reaction Ti(C6H6)2* → Ti(cyclo[CCHCHCHCHCH])(C6H6)* + H* on Si-terminated C54-TiSi2(111) precovered with 15.4 Si per nm², 1.82 nm² cell
functional: optB88-vdW//rev-vdW-DF2
remark: the same calculation in rev-vdW-DF2 missed its lab check on clean surfaces' barriers; the barrier may be too high, as the path starts above the reactants' lowest state; the layer is metastable; the barrier may be too low, as DFT didn't follow the whole path; it binds differently on the clean surface; the clean surface's cell may differ in width
energy of the transition state less that on the clean surface, both relative to the gas: -0.26 eV

reaction H2* → 2 H* on Al/Ni-terminated NiAl(110) precovered with 7.5 Cl per nm², 0.94 nm² cell
functional: RPBE//rev-vdW-DF2
remark: it binds differently on the clean surface
energy of the transition state less that on the clean surface, both relative to the gas: -0.23 eV

the reaction (CH3)3CNH2* → CH3C(CH2)(CH3)NH2* + H* on Rh(111) precovered with 7.9 NH per nm², 1.01 nm² cell
functional: RPBE//rev-vdW-DF2
remark: the layer rearranges into a higher form than its reference, and a lower one may exist; it binds differently on the clean surface
energy of the transition state less that on the clean surface, both relative to the gas: 2.43 eV

NH3* dissociation to NH2* and H* on the Ru(0001) surface at a Cp precoverage of 1.9 nm⁻², 1.59 nm² cell
functional: r2SCAN+rVV10//rev-vdW-DF2
remark: the same calculation in rev-vdW-DF2 missed its lab check on clean surfaces' barriers; the clean surface's cell may differ in width
energy of the transition state less that on the clean surface, both relative to the gas: 0.27 eV

the reaction MoH2Cp2* → MoHCp2* + H* on Mo(110) precovered with 11.4 H per nm², 1.75 nm² cell
functional: r2SCAN+rVV10//rev-vdW-DF2
remark: the same calculation in rev-vdW-DF2 missed its lab check on clean surfaces' barriers; the clean surface's value is doubtful
energy of the transition state less that on the clean surface, both relative to the gas: 1.26 eV

reaction Ir(acac)3* → Ir(CH3C(O)CC(CH3)O)(acac)2* + H* on Ir(111) precovered with 15.5 Si per nm², 1.61 nm² cell, acac: acetylacetonate
functional: r2SCAN+rVV10//rev-vdW-DF2
remark: the same calculation in rev-vdW-DF2 missed its lab check on clean surfaces' barriers; it binds differently on the clean surface; the clean surface's cell may differ in width
energy of the transition state less that on the clean surface, both relative to the gas: 1.85 eV

the reaction SiH4* → SiH3* + H* on Ni/Si-terminated NiSi(111) precovered with 1.9 (Cp) per nm², 1.54 nm² cell
functional: optB88-vdW//rev-vdW-DF2
remark: the same calculation in rev-vdW-DF2 missed its lab check on clean surfaces' barriers; the surface itself rearranges; the clean surface's cell may differ in width; the clean surface's value is doubtful; it binds differently on the clean surface
energy of the transition state less that on the clean surface, both relative to the gas: -0.16 eV

O loss from MoO2Cl2* to form MoOCl2* and O* on the Si-terminated (112) facet of tetragonal-phase MoSi2 already carrying 16.9 Si adatoms per nm², 1.24 nm² cell
functional: r2SCAN+rVV10//rev-vdW-DF2
remark: the same calculation in rev-vdW-DF2 missed its lab check on clean surfaces' barriers; the layer has a lower arrangement that the search missed; the saddle has no imaginary mode on a rigid slab; the surface itself rearranges; counts from the reactant's rearranged layer; the top may be too high, as its layer is in a higher form than the reactant's; the clean surface was searched harder than the layer; the saddle is mainly another motion than the bond's breaking; further bonds break past the saddle
energy of the transition state less that on the clean surface, both relative to the gas: 0.43 eV

elementary step RuF4* → RuF3* + F* on the Al termination of RuAl(100) at 7.4 nm⁻² C precoverage, 1.07 nm² cell
functional: optB88-vdW//rev-vdW-DF2
remark: the same calculation in rev-vdW-DF2 missed its lab check on clean surfaces' barriers; the layer has a lower arrangement that the search missed; the surface itself rearranges; the layer rearranges into a lower form than its reference; the search may have missed a lower arrangement of the layer; further bonds break past the saddle
energy of the transition state less that on the clean surface, both relative to the gas: 0.12 eV

the reaction SiH3N(CH3)2* → SiH2N(CH3)2* + H* on Ni-terminated δ-Ni2Si(100) (axes b < a < c) precovered with 1.3 iPr-amd per nm², 1.57 nm² cell, iPr-amd: N,N'-diisopropylacetamidinate
functional: rev-vdW-DF2
remark: this method missed its lab check on clean surfaces' barriers; the layer rearranges into a higher form than its reference, and a lower one may exist; the clean surface's cell may differ in width
energy of the transition state less that on the clean surface, both relative to the gas: 0.63 eV

the reaction Cu(hfac)2* → Cu(hfac)* + hfac* on Al-terminated θ-CuAl2(001) precovered with 15.9 Al per nm², 1.83 nm² cell, hfac: hexafluoroacetylacetonate
functional: r2SCAN+rVV10//rev-vdW-DF2
remark: the same calculation in rev-vdW-DF2 missed its lab check on clean surfaces' barriers; it binds differently on the clean surface
energy of the transition state less that on the clean surface, both relative to the gas: 1.36 eV